crystal; space group; case; theory; remark; static εr
Cs3KPb4O6; R3; -; r2SCAN; -; 9
NaAl2S3I; Cm; -2.25% biaxial strain in the (001) plane, other dimensions held; PBEsol; -; 7
Ag2CdSiS4; Pmn21; +2.4% biaxial strain in the (010) plane; r2SCAN; -; 9
BaTe3; P-421m; -; r2SCAN; doubtful; 21
YTl2BiSeS3; Pm; -; PBEsol; doubtful; 43
MgAl2Se2S2; P2; -; PBEsol; -; 8
Ga4Al2P3As3; P-4m2; +4.5% uniaxial strain along [100]; PBEsol; doubtful; 14
Mg2In3GaO8; R-3m; -; r2SCAN; -; 10
Mg8SeSTe6; Pm; -; PBEsol; -; 8
Co4P4SeS3; R3; (10-10) in-plane biaxial strain of +1.2%; PBEsol; -; 28
K2CdSnS4; I-42m; (110) in-plane biaxial strain of +1.5%; r2SCAN; -; 9
yttrium niobate (YNbO4); C2/m; -; PBEsol; -; 107